First-principles data

Si(110) slab with H atoms on the remaining surface sites, band of the symmetric Si-H stretch of SiH3 bonded to Ge (one mode per cell) at the reacting site before the step SiH3* → SiH* + H2(g) (at two bonded surface atoms (Ge-SiH3 and Ge-H)), simulation cell of 1.3 nm² by r2SCAN+rVV10 → harmonic vibrational frequency 2195 cm-1, Morse-corrected vibrational frequency 2118 cm-1, harmonic wavenumber ν̃ of the deuterated analogue (D instead of H) 1564 cm-1